Calculated properties

wurtzite GaN, N_{i}-Si_{Ga} pair, charge 0, atom: Ga with 4 N at 1.84 to 1.95 Å, 2.7 Å from the defect
functional: r2SCAN ΔSCF
remark: such values missed their lab check, which had only other elements
Ga 2p core-level shift relative to the perfect crystal: -0.47 eV
initial-state component of the gallium 2p XPS chemical shift, referenced to the defect-free host: -0.41 eV
screening contribution to the Ga 2p binding-energy shift with respect to the pristine crystal: -0.06 eV

reaction Al(C2H5)2(EtCp)* → Al(C2H5)2* + (EtCp)* on Al/Ni-terminated NiAl(110)
functional: r2SCAN+rVV10//rev-vdW-DF2
remark: this method puts whole depositions too far uphill; a bond is so stretched that an adsorbate may be little more than its pieces
reaction energy relative to isolated adsorbed species, without coadsorbate interactions: -0.33 eV

gas-phase dissociative ionization e⁻ + SnMe(SiH3) → SnMe⁺ + SiH3 + 2 e⁻
functional: B2GP-PLYP-D3(BJ)//ωB97X-D3(BJ)
remark: not checked against measurements
E_th (thermochemical, 0 K): 8.93 eV

InGaZnO4 quenched into the amorphous state at 270 K ps⁻¹, Zn atom (bonded to 4 O; 2.82 Å from the defect) at an O vacancy (charge +2; the missing O was bonded to 1 In, 1 Ga and 1 Zn; nearest metals In at 2.6 Å, Zn at 2.7 Å, Zn at 2.8 Å, Ga at 2.9 Å and In at 3.1 Å)
functional: LAK on r2SCAN geometries
remark: such values missed their lab check; a learned potential made the glass; includes a lasting rearrangement of the glass
zinc-67 quadrupolar coupling C_Q: 28.4 MHz

amorphous InGaZnO_x (In/Ga/Zn molar ratio 2/2/1), O atom (bonded to 1 In and 2 Ga at 1.84 to 2.18 Å), quenched structure 8, no defects
functional: r²SCAN
remark: such values missed their lab check; a learned potential made the glass
NQCC C_Q for ¹⁷O: 5.32 MHz
electric field gradient asymmetry parameter: 0.19

dissociation of adsorbed Mo(cyclo[CCHCHCHCHCH])(C6H6) into Mo(C6H6)* and cyclo[CCHCHCHCHCH]* on Mo(110)
functional: RPBE//rev-vdW-DF2
remark: this method puts whole depositions too far uphill
reaction energy relative to isolated adsorbed species, without coadsorbate interactions: 0.27 eV

amorphous HfO2 with a surface OH density of 6.7 nm⁻², surface Hf atom (bonded to 7 O; 2.6 Å below the adsorbate-free surface's top heavy atom) beside intact adsorbed HfCp(NMe2)3, areal coverage of 0.84 per square nanometer
functional: PBEsol ΔSCF on r2SCAN+rVV10 geometries
remark: its lab check passed, but had no case like this; one small patch, and a learned potential made the glass; at best metastable, as a reacted form is lower; a bond of the surface opens; less sure for a transition metal in a compound
ΔBE(Hf 4f7/2) vs. the substrate peak: 0.48 eV

disordered RuO2 layer on Ru(0001), with 3.8 OH per nm² (a model of ruthenium's native oxide), reaction Ru(tmm)(CO)3 → C7H5O3Ru* + H* (by C-H scission; Ru(tmm)(CO)3 = tricarbonyl(trimethylenemethane)ruthenium), surface cell area 1.57 nm²
functional: RPBE//r2SCAN+rVV10
remark: not checked against measurements; its electronic state is in doubt; one patch of a glass that a learned potential made
ΔE_r for forming the adsorbed products from the non-interacting reactants: 2.04 eV

clean α-Al2O3(0001) surface, reaction Al* + 3 HCl(g) + TMEDA(g) → Al vacancy holding 3 H + AlCl3(TMEDA)(g) (TMEDA = tetramethylethylenediamine) at a top Al atom (originally bonded to 3 O), 1.37 nm² supercell
functional: r2SCAN+rVV10
remark: not checked against measurements
overall reaction energy per atom removed: -3.29 eV

gas-phase reaction MoOCl4 + Si(OCH3)(OSiH3)3 → MoO(OSi(OSiH3)3)Cl3 + CH3Cl, second reactant: a molecular model of a methoxy group; surface modeled: silica
functional: transition-state theory with Eckart tunneling on PW6B95-D3(BJ)//ωB97X-D3(BJ)
remark: not checked against measurements
log₁₀[k_∞(100 °C)/(cm³ molec⁻¹ s⁻¹)]: -41.1
log₁₀[k_∞(200 °C)/(cm³ molec⁻¹ s⁻¹)]: -35.9
log₁₀[k_∞(300 °C)/(cm³ molec⁻¹ s⁻¹)]: -32.5
log₁₀[k_∞(400 °C)/(cm³ molec⁻¹ s⁻¹)]: -30.0

gas-phase reaction ScI2(OH)⁻ → ScI(OH)⁻ + I
functional: ωB97M-V//ωB97X-D3(BJ)
remark: not checked against measurements
energy of dissociation at 0 K: 4.13 eV

two-atom system of uncharged Sc and In in free space, lowest electronic state identified
functional: scalar-relativistic r2SCAN
HOMO energy at 0.7 Å: -3.77 eV
HOMO energy at 0.8 Å: -3.39 eV
HOMO energy at 0.9 Å: -3.14 eV
HOMO energy at 1 Å: -3.14 eV
HOMO energy at 1.1 Å: -3.10 eV
HOMO energy at 1.2 Å: -2.93 eV

InAs (space group F-43m), slip by 1/6[11-2] on the (111) plane, glide set, 3% tensile strain normal to the slip plane, including the work done against the constant normal stress
functional: r²SCAN
remark: not checked against measurements
γ_usf with in-plane atomic positions held fixed and relaxation along the plane normal: 954 mJ/m²
fraction of the full slip at which the generalized stacking fault energy peaks, relaxed only along the normal: 0.5
peak restoring shear stress from the GSFE curve, normal-only relaxation: 12.43 GPa
generalized stacking fault energy (GSFE) at the end of the slip path, relaxed only normal to the fault plane: 29.1 mJ/m²

bare Rh(111), reaction C5H5* + H* → CpH (ligand's removal by adsorbed hydrogen; following CpH → C5H5* + H*), 0.99 nm² cell
functional: r2SCAN+rVV10
remark: r2SCAN+rVV10's magnetism here may be an artefact
R(H-C) in the transition-state geometry, new bond: 1.49 Å
length of the shortest of 3 scissile H–Rh bonds in the TS geometry: 2.62 Å
length of the longest of 3 scissile H–Rh bonds in the TS geometry: 4.59 Å
length of the shortest of 5 scissile C–Rh bonds in the TS geometry: 2.15 Å
length of the longest of 5 scissile C–Rh bonds in the TS geometry: 3.00 Å
lower bound on ν_imag at the transition state: 882 1/cm

Al adatom on Al-terminated L12 Al3Sc(210), ideal surface with the energetically preferred termination
functional: PBEsol
remark: the same calculation in r2SCAN missed its lab check on pure metals' adatoms; this ideal face wouldn't be stable in equilibrium
E_m (∥ [001]): 0.13 eV
activation energy for migration across [001]: 1.61 eV
diffusion barrier across [001] measured from the lowest-energy metastable state on the pathway: 1.61 eV

carbon dangling bond (three silicon neighbors) with added fluorine near the interface between SiO2 and the polar faces of 4H-SiC (model 3), depth 0.9 Å in the 4H-SiC, SiO2 on C-face (000-1), interface 2
functional: r²SCAN
remark: one site in one model; the site was built around H, so may be tight; a lower structure may be missing; a nearby site is lower; a lower state of another sort isn't counted; includes a wider rearrangement of the stack; not checked against measurements
F binding energy E_b (free-atom reference, positive if bound, E_F at the 4H-SiC CBM): 2.93 eV

α-quartz SiO2 (space group P3221), V_{O}-F_{O} pair, charge -1, atom: F with 1 Si at 1.72 Å, part of the defect
functional: PBEsol ΔSCF on r2SCAN geometries
remark: such values missed their lab check, which had only other elements
ΔE_B(F 1s) relative to F_O (q = +1): -6.94 eV

reaction AlCpCl* → Al(Cp)* + Cl* on Al/Co-terminated CoAl(110)
functional: optB88-vdW//rev-vdW-DF2
remark: this method puts whole depositions too far uphill
reaction energy relative to isolated adsorbed species, without coadsorbate interactions: 0.22 eV

the gas-phase reaction Al(iPr-amd)(CH3)2 → Al(CH3)3 + CH3CH(CH3)NCNCH(CH3)CH3, iPr-amd: N,N'-diisopropylacetamidinate
functional: ωB97M(2)//PBE0-D3(BJ)
remark: the same calculation in ωB97M-V missed its lab check on main-group barriers; the saddle lies below the separated products; a bond opens before this saddle, over an unknown barrier
single-step activation enthalpy at 298 K: 252.8 kJ mol⁻¹

the gas-phase ligand exchange Ga(CH3)3 + SiCl4 → Ga(CH3)2Cl + SiCl3CH3
functional: transition-state theory with Eckart tunneling on CCSD(T)//ωB97X-D3(BJ)
remark: not checked against measurements; its basis overbinds saddles with such heavy atoms, so the barrier is probably too low
log₁₀[k_∞(100 °C)/(cm³ molec⁻¹ s⁻¹)]: -30.9
log₁₀[k_∞(200 °C)/(cm³ molec⁻¹ s⁻¹)]: -27.6
log₁₀[k_∞(300 °C)/(cm³ molec⁻¹ s⁻¹)]: -25.3
log₁₀[k_∞(400 °C)/(cm³ molec⁻¹ s⁻¹)]: -23.7

Heusler AlHfNi2, cell and coordinates from the r²SCAN meta-GGA
functional: r2SCAN + SOC + Boltzmann transport with a constant relaxation time
remark: the same calculation in r2SCAN missed its lab check on Hall coefficients for a constant mean free path; the mean Hall coefficient's sign depends on the scattering that is assumed
weak-field ordinary Hall coefficient at 295 K: -0.098 ×10⁻¹⁰ m³/C

W(CO)6 on 1L h-BN, free-standing, molecular adsorption, coverage 0.74 nm⁻²
functional: r2SCAN+rVV10
nearest nonbonded approach of adsorbate O to surface B: 3.21 Å

two-atom system of uncharged V and Cd in free space, lowest electronic state identified
functional: scalar-relativistic r2SCAN
energy of the next electron configuration found above the lowest at 2.4 Å separation: 0.14 eV
energy of the next electron configuration found above the lowest at 2.6 Å separation: 0.13 eV

oxidative addition RhH(CO)3(g) + H2(g) → RhH3(CO)3(g)
functional: transition-state theory with Eckart tunneling on ωB97M-V//ωB97X-D3(BJ)
remark: this method missed its lab check on rates; a lower saddle may exist; overstated, as the saddle lies below the reactants; may be far slower at low pressure
log₁₀[k_∞(100 °C)/(cm³ molec⁻¹ s⁻¹)]: -12.7
log₁₀[k_∞(200 °C)/(cm³ molec⁻¹ s⁻¹)]: -12.6
log₁₀[k_∞(300 °C)/(cm³ molec⁻¹ s⁻¹)]: -12.5
log₁₀[k_∞(400 °C)/(cm³ molec⁻¹ s⁻¹)]: -12.4